Formula; Symmetry; Case; Theory; Remark; Result
SrAg5In; I-4m2; (100) surface, 3.6 Å film; vdW-DF-C09; -; electron work function 4.2 eV
LaZrPd6 intermetallic; #123; point defect V_Pd (q = 0) (next to 4 La and 8 Pd), 32-atom cell; DFT (r2SCAN); -; density of states N(E) averaged over approximately EF ± 0.4 eV 0.186 states/eV per atom
Zr2PtPdAl2 intermetallic; #187; point defect Cu_Pd, 1 in 6; PET-MAD-S 1.6 (machine-learned potential); -; substitution energy E_sub 1.0 eV
TaMn intermetallic; #221; (110) face, 6.4 Å film; r²SCAN+SOC; -; net magnetic moment μ 0.6 Bohr magnetons per atom
Ca9In4N; P-1; neutral N interstitial, 28-atom cell; hybrid DFT (HSE06); -; density of states N(E) averaged over approximately EF ± 0.4 eV 0.478 states/eV per atom
SrLa5Au6 intermetallic; #65; (010) face, 7.9 Å film; MACE-MPA-0 (machine-learned potential); -; surface energy γ 0.7 J/m^2
FeIrB (iron iridium boride); -; (100) slab, about 8 Å thick (on the ordered crystal's own axes); DFT (r2SCAN); -; electron work function 4.8 eV
YPt2Sn intermetallic; -; (10-10) slab, about 12 Å thick; optPBE-vdW; -; electron work function 4.0 eV
Zr5Te6 (zirconium telluride); #164; point defect La_Zr (site 1 of 4), 1 in 15; DFT (LDA); doubtful: it includes the strain energy of another functional's geometry; substitution energy E_sub -0.4 eV
La3AuAl3Si2 (lanthanum gold aluminum silicide); #189; -; MACE-MPA-0 (machine-learned potential); -; volume 22 A^3/atom
ordered Si0.5Sn0.5; #199; -; DFT (r2SCAN); -; "lattice parameter a 7.328 Å; crystallographic density Dx 4.956 g/cm3; mean NN distance 2.569 Å; shortest distance between non-H atoms 2.569 Å"
WCr2; Fd-3m; Ti substituting for Cr, 1 in 16; hybrid DFT (HSE06); doubtful: it includes the strain energy of another functional's geometry; substitution energy E_sub -1.0 eV
IrCo3Ag3Cu; P-4m2; -; PBEsol+DMFT; -; "max. long-lived d moment (PM state) 1.732 μB; largest equal-time local magnetic moment of any d shell 1.909 μB"
LaCoC; P21/c; (010) surface, 6.2 Å film; DFT-PBEsol; -; E_vac − E_CBM 2.3 eV
ordered PtS0.2Se1.6Te0.2; #156; point defect V_Pt (q = 0) (site 5 of 5), 45-atom cell, from the pure elements; r²SCAN+D3(BJ); -; formation energy 2.6 eV
SrZnGa2 intermetallic; #63; (001) face, 6.7 Å film; optPBE-vdW; doubtful; density of states N(E) averaged over approximately EF ± 0.2 eV 0.469 states/eV per atom